First-principles data

crystal	symmetry	functional	computed band gap [eV]
Ba3Pd2P4	C2/m, no. 12	HISS	0.00